Computed values

Task: estimate the HSE06 result for a near-interface As dangling bond backed by Al, Ga and In (one each) in an Al₂O₃ on As-terminated In₀.₅Ga₀.₅As(001) stack (1.0 Å into the In0.5Ga0.5As from interface 2, the lower As-terminated (001) face of In0.5Ga0.5As against Al2O3, total charge 0, reaction: As-H + H′2 → As-H′ + HH′) (remark: one path at one site in one model; an end point may not be fully relaxed; the path dips below its end; not checked against measurements).
Answer: energy of the final state with respect to the neutral passivated site alone and a free H₂ molecule 0.33 eV